Calculated properties

| compound | space group | case | theory | shear modulus [GPa] | Young's modulus [GPa] | observed |
|---|---|---|---|---|---|---|
| cubic PbTiO3 | Pm-3m | - | PBE | 91 | 232 | PbTiO3 (P4mm): Young's modulus 81 GPa (298 K) |
| hexagonal GdScTiB₆ | #183 | - | r²SCAN | 200.1 | 449 | - |
| orthorhombic CrVO₅ | #62 | - | r²SCAN+rVV10 | 35.9 | 85.4 | - |
| orthorhombic Sc₂Mg₃Ni₂ | #65 | - | r²SCAN | 28 | 73 | - |
| CaCu5-type YbCu₅ | - | - | r²SCAN | 46 | 122 | - |
| tetragonal MgCr₇Rh₂ | #123 | - | r²SCAN | 97 | 232 | - |
| LuPt2In | Imm2 | - | r²SCAN | 23 | 65 | - |
| tetragonal digallium pentatelluride (Ga₂Te₅) | #87 | - | r²SCAN | 18 | 40 | - |
| LaSc2Al6 | I41/amd | - | PBE | 48 | 119 | - |
| orthorhombic CrCoB | #62 | ISPIN = 1 | r²SCAN | 175 | 444 | - |
| triclinic LaFe₄Al₃O₁₂ | #1 | - | r²SCAN+U | 115.3 | 294 | - |
| hexagonal Ta₂WB₂P₂ | #194 | - | r²SCAN | 173.1 | 425 | - |
| monoclinic WNi₂Ir₂ | #12 | - | r²SCAN | 129 | 339 | - |
| CuAlBr4 | P-42c | - | r²SCAN | 8 | 20 | - |
| ScBC | P-6m2 | - | r²SCAN | 225 | 510 | - |
| tetragonal V₅Ge₃ | #140 | - | r²SCAN | 114 | 269 | - |